Relaxed structures from a DFT study of Ga on Si's site at the C core of the Lomer edge dislocation in SiC (F-43m)

They can include metastable forms and reference structures, such as a clean host or a free molecule. Learned potentials proposed many of the starting structures, and made any amorphous part.

The defect in the dipole's cell (C280GaSi279, charge -1), relaxed in r2SCAN:
560
Lattice="15.3561 -15.482 -1.5404 15.3562 15.482 1.5401 0 0 12.3218" pbc="T T T"
Si 15.324 -13.818 -0.001
C 16.982 -12.723 0
C 13.946 -12.647 0
Si 15.751 -9.395 0
Si 18.83 -9.441 -0.001
Si 12.742 -9.319 0
Si 9.73 -9.215 0
C 20.435 -8.352 -0.001
C 14.282 -8.26 0
C 17.318 -8.302 0
C 8.188 -8.196 0
C 11.272 -8.207 0
Si 6.649 -5.164 0
Si 9.726 -5.164 0
Si 12.735 -5.074 0
Si 15.733 -4.989 -0.001
Si 18.822 -4.947 -0.001
Si 21.968 -4.877 -0.001
Si 25.121 -4.878 0
C 8.188 -4.177 0
C 5.178 -4.059 0
C 11.197 -4.059 0
C 14.164 -3.906 -0.001
C 17.215 -3.86 -0.001
C 20.339 -3.791 -0.001
C 26.748 -3.794 0
C 23.543 -3.695 -0.001
Si 7.038 -1.04 0
Si 9.337 -1.04 0
Si 4.176 -0.678 0
Si 12.197 -0.678 0
Si 1.123 -0.582 0
Si 15.248 -0.583 0
Si 18.35 -0.515 0
Si 28.722 -0.51 0
Si 21.537 -0.36 -0.004
Si 25.506 -0.368 -0.01
C 15.069 -14.906 1.539
Si 14.078 -11.559 1.538
Si 17.126 -11.63 1.539
C 18.765 -10.559 1.54
C 15.672 -10.485 1.541
Si 8.188 -7.187 1.539
Si 11.273 -7.19 1.54
Si 14.289 -7.195 1.541
Si 17.327 -7.191 1.54
Si 20.437 -7.202 1.54
Si 23.545 -7.206 1.54
C 6.641 -6.176 1.54
C 9.735 -6.176 1.54
C 12.779 -6.118 1.54
C 15.79 -6.08 1.54
C 18.869 -6.074 1.54
C 21.989 -6.036 1.54
Si 8.187 -3.175 1.54
Si 5.25 -3.017 1.54
Si 11.124 -3.018 1.54
Si 14.04 -2.822 1.54
Si 17.096 -2.759 1.54
Si 20.257 -2.664 1.54
Si 26.824 -2.662 1.54
Si 23.544 -2.533 1.54
C 6.771 -2.049 1.54
C 9.603 -2.049 1.54
C 3.93 -1.759 1.54
C 12.444 -1.758 1.54
C 15.462 -1.671 1.54
C 18.555 -1.612 1.54
C 28.525 -1.611 1.54
C 21.763 -1.479 1.54
C 25.306 -1.487 1.54
Si 6.236 1.435 1.54
Si 10.14 1.435 1.54
Si 3.053 1.598 1.54
Si 13.326 1.598 1.54
Si 16.416 1.663 1.54
Si 19.44 1.759 1.54
Si 27.654 1.78 1.539
Ga 24.898 2.033 1.54
Si 22.281 2.092 1.54
C 8.19 2.409 1.54
C 4.785 2.656 1.54
C 11.594 2.655 1.54
C 14.76 2.757 1.54
C 17.81 2.83 1.54
C 20.698 3.042 1.54
C 26.487 3.123 1.54
C 23.51 3.357 1.54
Si 6.624 5.946 1.54
Si 9.754 5.946 1.54
Si 12.904 6.04 1.54
Si 15.985 6.085 1.54
Si 18.996 6.161 1.54
Si 22.005 6.267 1.54
C 8.189 7.111 1.54
C 11.3 7.128 1.54
C 14.418 7.177 1.54
C 17.455 7.217 1.54
C 20.462 7.274 1.54
Si 18.996 10.409 1.54
Si 12.91 10.534 1.54
Si 15.999 10.494 1.54
C 14.516 11.622 1.54
C 17.567 11.575 1.54
C 12.693 -10.357 1.551
Si 15.309 -13.819 3.078
C 13.915 -12.65 3.079
C 16.97 -12.724 3.08
Si 15.749 -9.395 3.081
Si 18.829 -9.441 3.08
Si 12.743 -9.314 3.083
Si 9.73 -9.21 3.078
C 20.434 -8.352 3.08
C 14.282 -8.258 3.084
C 17.317 -8.302 3.081
C 8.188 -8.193 3.082
C 11.272 -8.204 3.083
Si 6.649 -5.163 3.08
Si 9.726 -5.163 3.08
Si 12.735 -5.073 3.08
Si 15.733 -4.988 3.081
Si 18.822 -4.947 3.08
Si 21.968 -4.877 3.08
Si 25.121 -4.878 3.08
C 8.188 -4.176 3.08
C 5.178 -4.059 3.08
C 11.197 -4.059 3.08
C 14.164 -3.906 3.08
C 17.215 -3.86 3.08
C 20.339 -3.791 3.08
C 26.748 -3.794 3.08
C 23.543 -3.695 3.08
Si 7.038 -1.04 3.08
Si 9.337 -1.04 3.08
Si 4.176 -0.678 3.08
Si 12.197 -0.678 3.08
Si 1.123 -0.583 3.08
Si 15.248 -0.583 3.08
Si 18.351 -0.515 3.08
Si 28.722 -0.51 3.079
Si 21.537 -0.36 3.083
Si 25.506 -0.368 3.089
C 5.898 0.377 3.08
C 10.476 0.377 3.08
C 2.801 0.515 3.08
C 13.574 0.515 3.08
C 16.659 0.576 3.08
C 19.749 0.672 3.08
C 27.322 0.677 3.08
C 22.704 1.059 3.095
Si 8.189 3.578 3.08
Si 4.909 3.762 3.08
Si 11.468 3.761 3.08
Si 14.608 3.85 3.08
Si 17.659 3.918 3.079
Si 20.615 4.097 3.076
Si 26.492 4.108 3.074
Si 23.546 4.28 3.069
C 6.599 4.784 3.08
C 9.779 4.783 3.08
C 12.971 4.921 3.08
C 16.066 4.993 3.08
C 19.054 5.107 3.08
C 22.012 5.275 3.088
C 25.078 5.273 3.084
Si 11.297 8.279 3.08
Si 14.406 8.289 3.08
Si 17.445 8.285 3.08
Si 20.46 8.293 3.08
C 9.743 9.445 3.08
C 12.865 9.406 3.08
C 15.944 9.399 3.08
C 18.954 9.364 3.08
Si 14.63 12.726 3.08
Si 17.689 12.66 3.08
C 16.266 13.811 3.08
C 24.311 1 3.167
C 15.066 -14.906 4.62
Si 14.07 -11.564 4.619
Si 17.121 -11.631 4.62
C 18.761 -10.56 4.62
C 15.665 -10.488 4.62
C 12.676 -10.373 4.62
Si 8.188 -7.184 4.62
Si 11.272 -7.187 4.621
Si 14.289 -7.194 4.622
Si 17.326 -7.191 4.621
Si 20.436 -7.203 4.62
Si 23.544 -7.207 4.62
C 6.641 -6.175 4.621
C 9.734 -6.174 4.621
C 12.778 -6.116 4.621
C 15.79 -6.079 4.622
C 18.868 -6.074 4.621
C 21.989 -6.036 4.62
Si 8.187 -3.175 4.62
Si 5.25 -3.017 4.62
Si 11.124 -3.017 4.62
Si 14.041 -2.822 4.62
Si 17.098 -2.758 4.62
Si 20.26 -2.666 4.621
Si 26.831 -2.671 4.624
Si 23.55 -2.538 4.622
C 6.771 -2.048 4.62
C 9.604 -2.048 4.62
C 3.93 -1.759 4.62
C 12.445 -1.758 4.62
C 15.464 -1.67 4.62
C 18.558 -1.612 4.62
C 28.527 -1.613 4.62
C 21.77 -1.484 4.622
C 25.322 -1.502 4.629
Si 6.233 1.435 4.62
Si 10.14 1.435 4.62
Si 3.046 1.598 4.62
Si 13.328 1.598 4.62
Si 16.418 1.662 4.62
Si 19.439 1.759 4.619
Si 27.64 1.759 4.615
Si 22.253 2.084 4.618
Si 24.822 2.069 4.619
C 8.188 2.409 4.62
C 4.781 2.656 4.62
C 11.595 2.655 4.62
C 14.761 2.757 4.62
C 17.813 2.83 4.62
C 20.698 3.049 4.622
C 26.379 3.046 4.616
C 23.541 3.321 4.62
Si 6.623 5.946 4.62
Si 9.754 5.946 4.62
Si 12.904 6.04 4.62
Si 15.985 6.085 4.62
Si 18.996 6.162 4.619
Si 22.002 6.275 4.621
C 8.188 7.111 4.62
C 11.3 7.128 4.62
C 14.418 7.177 4.62
C 17.455 7.218 4.62
C 20.459 7.278 4.623
Si 18.996 10.41 4.62
Si 12.909 10.534 4.62
Si 15.999 10.494 4.62
C 14.516 11.622 4.62
C 17.567 11.576 4.62
Si 15.31 -13.82 6.16
C 13.915 -12.651 6.16
C 16.969 -12.724 6.16
Si 15.746 -9.397 6.16
Si 18.828 -9.442 6.16
Si 12.735 -9.322 6.161
Si 9.728 -9.211 6.161
C 20.433 -8.353 6.16
C 14.276 -8.263 6.161
C 17.314 -8.304 6.16
C 8.188 -8.193 6.161
C 11.27 -8.206 6.161
Si 6.649 -5.162 6.161
Si 9.726 -5.161 6.161
Si 12.735 -5.071 6.161
Si 15.734 -4.987 6.161
Si 18.823 -4.947 6.161
Si 21.968 -4.879 6.161
Si 25.123 -4.881 6.161
C 8.187 -4.175 6.161
C 5.178 -4.058 6.161
C 11.197 -4.057 6.161
C 14.165 -3.905 6.161
C 17.216 -3.859 6.161
C 20.34 -3.792 6.161
C 26.752 -3.799 6.163
C 23.544 -3.697 6.161
Si 7.037 -1.039 6.161
Si 9.337 -1.04 6.161
Si 4.176 -0.677 6.16
Si 12.198 -0.678 6.16
Si 1.122 -0.582 6.16
Si 15.251 -0.583 6.16
Si 18.358 -0.515 6.16
Si 28.728 -0.515 6.159
Si 21.557 -0.364 6.16
Si 25.533 -0.366 6.16
C 5.897 0.377 6.16
C 10.477 0.377 6.16
C 2.799 0.515 6.16
C 13.576 0.515 6.16
C 16.664 0.576 6.16
C 19.761 0.673 6.16
C 27.326 0.672 6.16
C 22.728 1.068 6.163
C 24.366 1.07 6.176
Si 8.188 3.578 6.16
Si 4.907 3.762 6.16
Si 11.468 3.761 6.16
Si 14.609 3.85 6.16
Si 17.66 3.918 6.16
Si 20.611 4.099 6.16
Si 26.474 4.096 6.155
Si 23.544 4.284 6.156
C 6.597 4.783 6.16
C 9.779 4.783 6.16
C 12.971 4.921 6.16
C 16.067 4.992 6.16
C 19.054 5.109 6.161
C 22.013 5.271 6.161
C 25.073 5.271 6.161
Si 11.297 8.279 6.16
Si 14.407 8.289 6.16
Si 17.445 8.286 6.16
Si 20.459 8.296 6.161
C 9.744 9.445 6.16
C 12.865 9.405 6.16
C 15.944 9.4 6.16
C 18.953 9.365 6.161
Si 14.633 12.725 6.16
Si 17.689 12.661 6.16
C 16.267 13.811 6.16
C 15.066 -14.906 7.701
Si 14.07 -11.564 7.702
Si 17.121 -11.631 7.701
C 18.761 -10.56 7.701
C 15.665 -10.488 7.701
C 12.676 -10.373 7.701
Si 8.188 -7.184 7.701
Si 11.272 -7.187 7.7
Si 14.289 -7.194 7.699
Si 17.326 -7.192 7.7
Si 20.436 -7.203 7.7
Si 23.545 -7.208 7.7
C 6.641 -6.175 7.7
C 9.735 -6.174 7.7
C 12.779 -6.116 7.7
C 15.79 -6.08 7.699
C 18.868 -6.075 7.7
C 21.989 -6.038 7.7
Si 8.188 -3.175 7.701
Si 5.25 -3.017 7.701
Si 11.125 -3.017 7.701
Si 14.042 -2.822 7.701
Si 17.099 -2.758 7.701
Si 20.26 -2.666 7.701
Si 26.831 -2.669 7.7
Si 23.548 -2.538 7.7
C 6.771 -2.048 7.701
C 9.604 -2.048 7.701
C 3.93 -1.758 7.701
C 12.445 -1.758 7.701
C 15.465 -1.67 7.701
C 18.56 -1.612 7.701
C 28.528 -1.613 7.701
C 21.773 -1.482 7.701
C 25.317 -1.486 7.701
Si 6.233 1.435 7.701
Si 10.141 1.435 7.701
Si 3.045 1.598 7.701
Si 13.329 1.598 7.701
Si 16.42 1.662 7.701
Si 19.443 1.758 7.701
Si 27.644 1.758 7.701
Si 22.259 2.085 7.701
Si 24.833 2.084 7.701
C 8.188 2.409 7.701
C 4.78 2.656 7.701
C 11.595 2.655 7.701
C 14.762 2.757 7.701
C 17.816 2.83 7.701
C 20.702 3.048 7.701
C 26.386 3.05 7.701
C 23.544 3.325 7.701
Si 6.622 5.946 7.701
Si 9.754 5.946 7.7
Si 12.904 6.039 7.7
Si 15.985 6.084 7.7
Si 18.995 6.162 7.701
Si 22.004 6.273 7.701
C 8.188 7.11 7.7
C 11.3 7.128 7.7
C 14.418 7.176 7.7
C 17.455 7.218 7.7
C 20.461 7.276 7.701
Si 18.996 10.411 7.701
Si 12.912 10.531 7.702
Si 15.999 10.493 7.701
C 14.517 11.621 7.701
C 17.567 11.576 7.701
Si 15.309 -13.819 9.243
C 13.915 -12.65 9.242
C 16.97 -12.724 9.241
Si 15.749 -9.395 9.24
Si 18.829 -9.441 9.241
Si 12.743 -9.314 9.238
Si 9.73 -9.21 9.243
C 20.434 -8.353 9.241
C 14.282 -8.258 9.237
C 17.317 -8.302 9.24
C 8.188 -8.193 9.239
C 11.272 -8.204 9.238
Si 6.65 -5.163 9.241
Si 9.726 -5.163 9.241
Si 12.735 -5.073 9.241
Si 15.733 -4.988 9.24
Si 18.823 -4.948 9.24
Si 21.968 -4.879 9.24
Si 25.123 -4.881 9.24
C 8.188 -4.176 9.241
C 5.179 -4.059 9.241
C 11.197 -4.059 9.241
C 14.164 -3.906 9.241
C 17.216 -3.86 9.24
C 20.34 -3.792 9.24
C 26.752 -3.799 9.238
C 23.544 -3.698 9.239
Si 7.038 -1.039 9.241
Si 9.337 -1.04 9.241
Si 4.176 -0.677 9.241
Si 12.198 -0.678 9.241
Si 1.122 -0.582 9.241
Si 15.251 -0.583 9.241
Si 18.358 -0.515 9.241
Si 28.728 -0.515 9.242
Si 21.557 -0.364 9.241
Si 25.533 -0.366 9.241
C 5.897 0.377 9.241
C 10.477 0.377 9.241
C 2.799 0.515 9.241
C 13.576 0.515 9.241
C 16.664 0.576 9.241
C 19.761 0.673 9.241
C 27.326 0.672 9.241
C 22.728 1.068 9.238
C 24.366 1.07 9.226
Si 8.188 3.578 9.241
Si 4.907 3.762 9.241
Si 11.468 3.761 9.241
Si 14.609 3.85 9.241
Si 17.66 3.918 9.241
Si 20.611 4.099 9.242
Si 26.474 4.096 9.246
Si 23.544 4.284 9.245
C 6.597 4.783 9.241
C 9.779 4.783 9.241
C 12.971 4.921 9.241
C 16.067 4.992 9.241
C 19.054 5.109 9.24
C 22.013 5.271 9.24
C 25.074 5.271 9.241
Si 11.298 8.277 9.241
Si 14.408 8.287 9.241
Si 17.445 8.286 9.241
Si 20.459 8.296 9.24
C 9.744 9.443 9.241
C 12.867 9.402 9.241
C 15.944 9.399 9.241
C 18.953 9.365 9.24
Si 14.633 12.724 9.241
Si 17.689 12.661 9.241
C 16.266 13.812 9.241
C 15.069 -14.906 10.781
Si 14.077 -11.559 10.783
Si 17.126 -11.63 10.782
C 18.765 -10.559 10.781
C 15.672 -10.485 10.78
C 12.693 -10.357 10.77
Si 8.188 -7.187 10.782
Si 11.273 -7.19 10.781
Si 14.289 -7.195 10.78
Si 17.327 -7.191 10.781
Si 20.437 -7.202 10.781
Si 23.545 -7.207 10.781
C 6.641 -6.176 10.781
C 9.735 -6.176 10.781
C 12.779 -6.118 10.781
C 15.79 -6.08 10.781
C 18.869 -6.074 10.781
C 21.989 -6.036 10.781
Si 8.188 -3.175 10.781
Si 5.251 -3.017 10.781
Si 11.124 -3.018 10.781
Si 14.041 -2.822 10.781
Si 17.097 -2.758 10.781
Si 20.259 -2.666 10.78
Si 26.831 -2.672 10.777
Si 23.55 -2.538 10.779
C 6.771 -2.049 10.781
C 9.604 -2.049 10.781
C 3.93 -1.759 10.781
C 12.445 -1.758 10.781
C 15.463 -1.671 10.781
C 18.558 -1.612 10.781
C 28.528 -1.613 10.781
C 21.77 -1.484 10.779
C 25.322 -1.502 10.771
Si 6.233 1.435 10.781
Si 10.14 1.435 10.781
Si 3.046 1.598 10.782
Si 13.328 1.598 10.781
Si 16.418 1.662 10.781
Si 19.439 1.759 10.783
Si 27.64 1.759 10.786
Si 22.253 2.084 10.783
Si 24.822 2.069 10.783
C 8.188 2.409 10.781
C 4.781 2.656 10.781
C 11.595 2.655 10.781
C 14.761 2.757 10.781
C 17.813 2.83 10.781
C 20.698 3.049 10.779
C 26.379 3.046 10.785
C 23.541 3.321 10.782
Si 6.623 5.946 10.781
Si 9.754 5.946 10.781
Si 12.904 6.039 10.781
Si 15.985 6.084 10.781
Si 18.996 6.162 10.782
Si 22.002 6.275 10.78
C 8.189 7.11 10.781
C 11.3 7.128 10.781
C 14.418 7.176 10.781
C 17.455 7.217 10.781
C 20.459 7.278 10.779
Si 18.997 10.41 10.781
Si 12.912 10.531 10.78
Si 15.999 10.493 10.781
C 14.517 11.621 10.781
C 17.567 11.575 10.781
C 24.311 1 12.234
C 5.899 0.377 12.321
C 10.476 0.377 12.321
C 2.801 0.515 12.322
C 13.574 0.515 12.321
C 16.659 0.576 12.321
C 19.749 0.672 12.321
C 27.322 0.677 12.321
C 22.704 1.059 12.306
Si 8.189 3.578 12.321
Si 4.909 3.762 12.322
Si 11.468 3.761 12.321
Si 14.609 3.85 12.322
Si 17.66 3.918 12.322
Si 20.615 4.097 12.325
Si 26.492 4.108 12.327
Si 23.546 4.28 12.332
C 6.599 4.783 12.321
C 9.779 4.783 12.321
C 12.971 4.921 12.321
C 16.066 4.992 12.321
C 19.054 5.107 12.321
C 22.012 5.276 12.313
C 25.078 5.273 12.317
Si 11.297 8.279 12.321
Si 14.407 8.289 12.322
Si 17.445 8.285 12.322
Si 20.46 8.293 12.322
C 9.744 9.445 12.321
C 12.865 9.405 12.322
C 15.944 9.399 12.321
C 18.954 9.364 12.321
Si 14.633 12.725 12.322
Si 17.689 12.66 12.321
C 16.267 13.811 12.321
